Calculated properties

Calculations on thermal ALD of ScSi on Sc/Si-terminated ScSi(010) (axes c < a < b) from Sc(N(CH3)2)3, then SiH4 (doses: 10 Pa for 2 s then 100 Pa for 10 s, with 5 s purges) with a mean-field microkinetic model on optB88-vdW//rev-vdW-DF2 (worse than guessing on published processes) (remark: this model missed its lab check; the model has no silicide that is richer in Si; growth from the precursor alone may be false; the model has no sink for the precursor's carbon, so any that stays limits growth; saturation is unsure, as dense layers rebuild the surface; no growth of ScSi, with solid SiC favoured; that may be false, as this functional puts deposition too far uphill; not yet steady) yield a net number of Sc atoms deposited per unit area per cycle at 400 °C of 0.0068 atoms/nm².